bare α-Al2O3 (0001) substrate, Al atom (in C2H5Al; bonded to C, and to 3 O of the surface) of reacted AlEt3 (split into C2H5Al (on O) and 2 × C2H5 (on Al)), adsorbate coverage of 0.73 per nm² by PBEsol ΔSCF on r2SCAN+rVV10 geometries (remark: not checked against measurements; other products may be lower) => binding-energy shift of the Al 2p3/2 photoelectron peak relative to the Al site with 3 Al–C bonds in the gas-phase AlEt3 precursor -0.28 eV
clean NiAl(110), surface Al atom (bonded to 6 Ni and 2 Al, and to N of the adsorbate; 0.4 Å above the adsorbate-free surface's top heavy atom) beside intact adsorbed Sn(NMe2)4, adsorbate coverage of 1.08 per nm² by r2SCAN ΔSCF on r2SCAN+rVV10 geometries (remark: its lab check passed, but had no case like this; partly dissociated, with a bond stretched by over 18%) => Al 2p3/2 core-level shift with respect to the substrate line 0.24 eV, initial-state contribution to the Al 2p3/2 core-level shift relative to the substrate peak 0.30 eV, Al 2p3/2 final-state shift vs. the substrate line -0.06 eV
clean RuAl(110), surface Al atom (bonded to 6 Ru and 4 Al, and to W of the adsorbate; 0.1 Å below the adsorbate-free surface's top heavy atom) beside reacted W(CO)6 (split into C4O4W (on Al and Ru) and 2 × CO (on Ru)), adsorbate coverage of 1.00 per nm² by PBEsol ΔSCF on r2SCAN+rVV10 geometries (remark: its lab check passed, but had no case like this; other products may be lower) => Al 2p3/2 core-level shift with respect to the substrate line 0.21 eV
clean AlN(10-10), surface Al atom (bonded to 3 N, and to O of the adsorbate; 0.1 Å above the adsorbate-free surface's top heavy atom) beside reacted H2O (split into OH (on Al) and H (on N)), adsorbate coverage of 1.08 per nm² by HSE06 ΔSCF on r2SCAN+rVV10 geometries (remark: its lab check passed, but had no case like this; other products may be lower) => Al 2p3/2 core-level shift with respect to the substrate line 0.32 eV